Calculated properties

At the r2SCAN level, RbCd4P2As [R-3m] (+1.5% biaxial strain in the (0001) plane) shows an energy relative to the unstrained cell of 3.855 meV/atom and a mean in-plane stress, positive in tension of 1.538 GPa.
According to rVV10, trigonal NbMo₃Se₂Te₆ [P3m1] (remark: without LO-TO splitting) has a highest zone-center phonon of 288 cm-1.
At the r2SCAN level, InGaZnO4 [R3m] (-4.5% uniaxial strain along [11-20]) shows a volume of 11 Å³/atom.
According to SevenNet-l3i5 (machine-learned potential), TaTiW3 [I4mm] has a shear modulus (Hill average) of 60.98 GPa, a Young's modulus (Hill average) of 168.8 GPa, an elastic constant C11 of 326.0 GPa, an elastic constant C12 of 198.8 GPa, an elastic constant C13 of 205.1 GPa and an elastic constant C33 of 316.1 GPa.
At the HSE06 level, CaMnBr5Cl [P1] shows a largest spin moment on one atom of 3.489 μB.
At the r2SCAN level, tetragonal Ga₄SnSb₂Se [I-42m] (remark: without LO-TO splitting) shows a highest zone-center phonon of 234 cm-1.
According to r2SCAN+SOC, tetragonal Mg₂LaY₃ [P4/mmm] has a volume of 30 Å³/atom.
According to PET-OMat-S (machine-learned potential), rhombohedral Nb₂Mo₃ [R-3m] (remark: without LO-TO splitting) has a highest zone-center phonon of 241 cm-1.